hydroxylated monoclinic HfO2(001), with 7.6 bridging OH per nm², band of the bend of OH bonded to two Hf (the higher in wavenumber of 2 such; one mode per cell) at the reacting site before the step O-H* + O-MoO2Cl* → (O)2MoO2* + HCl (earlier: MoO2Cl2 binds at O-H and loses Cl as HCl), 1.1 nm² cell / r2SCAN+rVV10 (remark: not checked against measurements) / integrated IR absorption intensity per cell, polarised along the surface normal 0.1 km/mol
alpha-quartz silica (P3221), Hg replacing Si (Hg(Si)), charge +1, spin 3/2, about C1 symmetry, nucleus: Hg with 2 O at 1.93 to 1.98 Å, part of the defect, 2.49 Å from the atom with the most spin / hybrid DFT (HSE06) (remark: a lower, rearranged state exists; the ground state is unsure; the isotropic part lacks core polarization) / Hg-199 hyperfine principal value with the smallest modulus -238 MHz / ¹⁹⁹Hg hyperfine tensor eigenvalue of intermediate absolute value -258 MHz / largest-magnitude principal value of the ¹⁹⁹Hg hyperfine tensor -305 MHz
Ru(0001), with a quarter layer of O in hcp hollows (2×2), band of the antisymmetric C-H stretch of CH3 bonded to Ru (2 modes per cell) at the reacting site after the step Pt(MeCp)Me3 → Pt(MeCp)Me2* + Me*, 1.0 nm² cell / rev-vdW-DF2 (remark: the product may have lower forms) / average interatomic distance in the bonds that stretch 1.102 Å